{"compound": "CuAu-I ordered GaInAs₂", "space_group": "#115", "system": "boron interstitial migration, an ordered alloy, path: the lowest for long-range travel within one plane, charge +1", "method": "r2SCAN", "remark": "not checked against measurements", "E_mig [eV]": 1.03, "activation volume for migration (positive when the barrier increases with pressure) [Å3]": 0.5, "slope of migration energy vs. tensile biaxial strain in the (001) plane [meV/%]": 133, "(∂E_m/∂ε)_min over orientations, uniaxial stress along [100] in the tetragonal setting, tension positive [meV/%]": 41, "upper limit over orientations of the change in hopping barrier per unit tensile strain, uniaxially stressed along [100] of the tetragonal cell [meV/%]": 90}
{"compound": "Ta-site vacancy at the Si/Ta-terminated (11-20) facet of TaSi₂ (C40)", "system": "bulk-truncated surface, most stable termination", "method": "r2SCAN", "remark": "this method missed its lab check on pure metals' adatoms; a lower path may exist; a lower form of the defect may exist; this ideal face wouldn't be stable in equilibrium", "migration barrier along [001] [eV]": 3.83}
{"compound": "Y adatom on Al-terminated D019 Al3Y(10-11)", "system": "bulk-truncated surface, most stable termination", "method": "PBEsol", "remark": "the same calculation in r2SCAN missed its lab check on pure metals' adatoms; its lowest form is Y on Al's site plus Al adatom; a lower path may exist; this ideal face wouldn't be stable in equilibrium", "hopping barrier across [010] [eV]": 1.44, "diffusion activation energy Q = E_f + E_m across [010], stoichiometric crystal at 300 °C [eV]": 2.70, "E_m across [010] (from the lowest metastable state on the path) [eV]": 1.13}
{"compound": "MoN", "space_group": "#62", "system": "tungsten interstitial migration, axes b < c < a", "method": "RPBE on r2SCAN geometries", "remark": "not checked against measurements; the perfect host can distort, which makes this less sure", "migration energy along [010] [eV]": 2.38, "migration energy for three-dimensional diffusion [eV]": 2.44, "dissolution energy of W at the rate-limiting saddle point (reference: bulk tungsten) [eV]": 10.59, "relative energy of the true interstitial configuration, referenced to the most stable configuration with the atom on a host site [eV]": 0.28, "diffusion barrier between interstitial sites, excluding paths that rest on a host atom's site [eV]": 2.46}
{"compound": "NiSi", "space_group": "#62", "system": "lithium interstitial migration, cell setting with b < a < c", "method": "RPBE on r2SCAN geometries", "remark": "not checked against measurements", "migration energy along [010] [eV]": 1.15, "in-plane migration barrier, (100) plane [eV]": 1.15, "migration energy for three-dimensional diffusion [eV]": 1.36, "dissolution energy of Li at the rate-limiting saddle point (reference: bulk lithium) [eV]": 2.65}
{"compound": "Al₂Cu", "space_group": "#140", "system": "vacancy-mediated iron diffusion, on the Al sublattice, in a pair with one Al vacancy", "method": "PBEsol on r2SCAN geometries", "remark": "not checked against measurements; an upper bound; a lower path may be missing; activation energies built on it missed their lab check", "in-plane migration barrier, (110) plane [eV]": 0.85, "upper bound on the barrier to 3D long-range migration, E_m [eV]": 1.12, "highest saddle-point energy for solute jumps, relative to the most stable solute–vacancy pair [eV]": 0.81}
{"compound": "diffusion of the W self-interstitial in bulk tetragonal WSi2", "method": "PBEsol", "remark": "the same calculation in r2SCAN missed its lab check; a path might leave an antisite behind", "E_mig [eV]": 1.58}
{"compound": "rhombohedral AlLaO₃", "system": "chlorine interstitial migration, path: the lowest for long-range travel, charge +1", "method": "HSE06", "remark": "not checked against measurements", "E_mig [eV]": 2.06}
{"compound": "AlLi", "space_group": "#227", "system": "aluminum-site vacancy (V_Al)", "method": "r2SCAN", "remark": "this method missed its lab check on diffusion in compounds; its lowest form is Li vacancy plus Li on Al's site", "E_mig [eV]": 1.46, "migration barrier relative to the lowest metastable state along the path [eV]": 1.01}
{"compound": "WC", "space_group": "#187", "system": "lithium interstitial migration", "method": "RPBE on r2SCAN geometries", "remark": "not checked against measurements", "in-plane migration barrier, (001) plane [eV]": 4.94, "upper bound on the barrier to 3D long-range migration, E_m [eV]": 5.48, "dissolution energy of Li at the rate-limiting saddle point (reference: bulk lithium) [eV]": 7.61}
{"compound": "TaN", "space_group": "#187", "system": "silver interstitial migration", "method": "PBEsol on r2SCAN geometries", "remark": "not checked against measurements; a lower, disordered structure isn't counted", "in-plane migration barrier, (001) plane [eV]": 1.79, "upper bound on the barrier to 3D long-range migration, E_m [eV]": 4.05, "dissolution energy of Ag at the rate-limiting saddle point (reference: bulk silver) [eV]": 15.93, "relative energy of the true interstitial configuration, referenced to the most stable configuration with the atom on a host site [eV]": 0.32, "diffusion barrier between interstitial sites, excluding paths that rest on a host atom's site [eV]": 2.68}
{"compound": "beta-Ga₂O₃", "system": "platinum interstitial migration, path: the lowest for long-range travel along one line, charge +2", "method": "HSE06", "remark": "not checked against measurements", "E_mig [eV]": 1.41}
{"compound": "TiSi₂", "space_group": "#70", "system": "tungsten interstitial migration, axes labelled in order of increasing length, a to c", "method": "PBEsol on r2SCAN geometries", "remark": "not checked against measurements", "migration energy for three-dimensional diffusion [eV]": 1.32, "dissolution energy of W at the rate-limiting saddle point (reference: bulk tungsten) [eV]": 4.67, "relative energy of the true interstitial configuration, referenced to the most stable configuration with the atom on a host site [eV]": 0.34, "diffusion barrier between interstitial sites, excluding paths that rest on a host atom's site [eV]": 0.98}
{"compound": "Ni adatom on Ni/Si-terminated δ-Ni2Si(001)", "system": "bulk-truncated surface, most stable termination", "method": "r2SCAN", "remark": "this method missed its lab check on pure metals' adatoms; this ideal face wouldn't be stable in equilibrium", "migration barrier along [010] [eV]": 0.60, "hopping barrier across [010] [eV]": 1.20}
{"compound": "monoclinic ZrO₂", "system": "germanium interstitial migration, path: the lowest for long-range travel within one plane, charge +4", "method": "PBEsol", "remark": "not checked against measurements", "E_mig [eV]": 2.55}
{"compound": "HfN", "space_group": "#225", "system": "vacancy-mediated sodium diffusion, on the Hf sublattice, in a pair with one Hf vacancy", "method": "RPBE on r2SCAN geometries", "remark": "not checked against measurements; activation energies built on it missed their lab check", "migration energy for three-dimensional diffusion [eV]": 3.91, "highest saddle-point energy for solute jumps, relative to the most stable solute–vacancy pair [eV]": 2.33}
{"compound": "CoSi₂", "space_group": "#225", "system": "vacancy-mediated titanium diffusion, on the Co sublattice, in a pair with one Co vacancy", "method": "r2SCAN", "remark": "not checked against measurements; an upper bound; activation energies built on it missed their lab check", "migration energy for three-dimensional diffusion [eV]": 2.57, "highest saddle-point energy for solute jumps, relative to the most stable solute–vacancy pair [eV]": 1.74}
{"compound": "diffusion of the Rh self-interstitial in bulk RhAl", "method": "r2SCAN", "remark": "this method missed its lab check", "E_mig [eV]": 0.55}
{"compound": "the Y adatom on Si/Y-terminated CrB-type YSi(001)", "system": "ideal cut", "method": "RPBE", "remark": "the same calculation in r2SCAN missed its lab check on pure metals' adatoms; uses lower magnetic states in which it wasn't relaxed; this ideal face wouldn't be stable in equilibrium", "migration barrier along [100] [eV]": 1.47, "sum of formation and migration energies for diffusion along [100], stoichiometric composition at 300 °C [eV]": 2.93, "hopping barrier across [100] [eV]": 1.60, "diffusion activation energy Q = E_f + E_m across [100], stoichiometric crystal at 300 °C [eV]": 3.06}
{"compound": "TiN", "space_group": "#225", "system": "vacancy-mediated ruthenium diffusion, on the Ti sublattice, in a pair with one Ti vacancy", "method": "HSE06 on r2SCAN geometries", "remark": "not checked against measurements; a hybrid on so coarse a k-mesh is unreliable in a metal; activation energies built on it missed their lab check", "migration energy for three-dimensional diffusion [eV]": 3.67}
{"compound": "diffusion of the Sc vacancy along the coincidence interface of Al3Sc(111) with Ta-terminated WC-type TaN(0001)", "system": "lattices matched 1:4 by surface cells, in-plane rotation 0°, TaN lattice strained to fit by -1.6% and -1.6%", "method": "RPBE", "remark": "the same calculation in r2SCAN missed its lab check; an idealized interface", "migration barrier along [10-1] [eV]": 3.03, "migration barrier along [-12-1] [eV]": 3.03, "lowest-direction migration energy relative to bulk [eV]": -0.20, "migration barrier in the easiest direction minus the bulk's, plus the segregation energy [eV]": 0.05}
{"compound": "BN", "space_group": "F-43m", "system": "O migration by the interstitial mechanism, path: the lowest for long-range travel, charge 0", "method": "r2SCAN", "remark": "not checked against measurements", "E_mig [eV]": 2.17, "activation volume for migration (positive when the barrier increases with pressure) [Å3]": 1.3, "dE_m/dε for in-plane biaxial strain, (001) plane (ε > 0 in tension, min. over orientations) [meV/%]": -93, "strain derivative of the migration barrier for biaxial strain in the (001) plane (tensile positive), maximum over orientations [meV/%]": 32, "smallest signed change in migration barrier per unit tensile strain over all orientations, uniaxial stress along [110] [meV/%]": -169, "upper limit over orientations of the slope of hopping barrier versus tensile strain, uniaxial loading along [110] [meV/%]": 201}
{"compound": "CaAl₄", "space_group": "#139", "system": "aluminum–calcium divacancy", "method": "RPBE", "remark": "the same calculation in r2SCAN missed its lab check on diffusion in compounds; a lower path may exist", "activation energy for migration within the ab plane [eV]": 1.62, "basal-plane diffusion activation energy Q, E_f + E_m, stoichiometric composition at 300 °C [eV]": 2.62, "in-plane (basal) migration barrier E_m (reference: lowest metastable intermediate on the path) [eV]": 1.45}
{"compound": "Ti₅Si₃", "space_group": "#193", "system": "tantalum interstitial migration", "method": "RPBE on r2SCAN geometries", "remark": "not checked against measurements", "migration energy along [001] [eV]": 1.17, "upper bound on the barrier to 3D long-range migration, E_m [eV]": 3.08, "dissolution energy of Ta at the rate-limiting saddle point (reference: bulk tantalum) [eV]": 4.04, "relative energy of the true interstitial configuration, referenced to the most stable configuration with the atom on a host site [eV]": 0.45, "diffusion barrier between interstitial sites, excluding paths that rest on a host atom's site [eV]": 0.73}